DFT results

rhombohedral Na$_{4}$BaSb$_{2}$ (R-3m) by DFT (PBEsol) → Debye temperature from elastic wave velocities 217.6 K
Au5Cu (P-62m), on the lattice of Au5Ag by r2SCAN meta-GGA → density of states N(E) averaged over approximately E$_{F}$ ± 0.2 eV 0.287 states/eV per atom, ħω_p (directional average) 8.014 eV, basal-plane Drude plasma energy ħω_p 8.071 eV, Drude plasma energy ħω_p along the c axis 7.898 eV, ρ$_{0λ}$ averaged over transport directions 9.611 10⁻¹⁶ Ω m², basal-plane ρλ 9.400 10⁻¹⁶ Ω m²
tetragonal ZrRu$_{4}$Al$_{3}$ (P4/mmm) by MACE-MPA-0 (machine-learned potential) → C44 92.73 GPa, Poisson's ratio (Voigt–Reuss–Hill average) 0.272, isotropic aggregate V$_{P}$ 6.354 km/s, aggregate shear-wave velocity V$_{S}$ 3.557 km/s, Debye temperature from elastic wave velocities 480.6 K
cubic Mn$_{2}$CoAl (F-43m), uniaxial [001] strain of +0.5% by r2SCAN meta-GGA → maximum local spin moment 3.664 μB, strain energy E$_{s}$ 0.064 meV/atom, applied uniaxial stress (σ > 0 for tension) 0.139 GPa